DFT results

slab of GaN(0001) passivated with NH₂ on ¾ of its uppermost Ga atoms and NH₃ on the remaining ¼, after one-for-one replacement of NH₂ by Br to a coverage of 2.9 Br/nm², reaction NH2(surface) + HBr(g) → Br(surface) + NH3(g), 1.05 nm² cell; rev-vdW-DF2//r2SCAN+rVV10 (remark: not checked against measurements; a rebuilt layer, which a real surface needn't reach; the polar slab has an unscreened field); mean differential reaction energy over the range from zero to this coverage -1.08 eV; mean reaction energy between 1.0 nm⁻² and this coverage -1.00 eV
initially clean Mo(110) with 3.6 S atoms added per nm², recoil ejection of S from the surface, kick along the outward normal to the S atom, which has 4 S-Mo bonds to the surface and is outermost, 0.84 nm² cell at 0 K; RPBE on r2SCAN geometries (remark: the same calculation in r2SCAN missed its lab check on differences between elements' cohesive energies); unrelaxed removal energy of neutral S (all atoms fixed) 5.99 eV